DFT results

chlorine-passivated (2×1) reconstruction of the silicon (001) surface, outside the reaction site, reaction GeH3C4H9(g) → GeH2C4H9* + H* (dissociative adsorption) at the two atoms of one dimer (bare Si and bare Si), lateral cell area of 2.36 nm² by r²SCAN+rVV10 => formed Ge-Si bond length in the final state (FS) 2.43 Å, formed H-Si bond length in the final state (FS) 1.49 Å